Calculated properties

CoGeZr (space group P4/nmm, No. 129); GGA-PBEsol; ΔHf -0.76 eV/atom